DFT results

[DFT-r2SCAN] hexagonal Ti6GaSb in P-6m2, at a pressure of 7.5 GPa: volumetric strain = -5.097 %